| compound | system | functional | kinetic energy of the magnesium atom's motion normal to the surface at 44.31 fs into the trajectory [eV] | kinetic energy of the magnesium atom's motion normal to the surface at 53.59 fs into the trajectory [eV] | kinetic energy of the magnesium atom's motion normal to the surface at 66.15 fs into the trajectory [eV] | kinetic energy of the magnesium atom's motion normal to the surface at 80.01 fs into the trajectory [eV] | kinetic energy of the magnesium atom's motion normal to the surface at 92.56 fs into the trajectory [eV] |
|---|---|---|---|---|---|---|---|
| initially bare MgO(100), then modified (O replaced by 2 F: 11.4 per nm²) | recoil ejection of Mg from the surface, kick along the outward normal to the Mg atom, which has 5 Mg-F bonds to the surface and lies 0.45 Å below the highest atom, 1.41 nm² cell at 0 K, one trajectory after a recoil of 15.9 eV | r2SCAN molecular dynamics | 3.24 | 2.55 | 2.01 | 1.67 | 1.42 |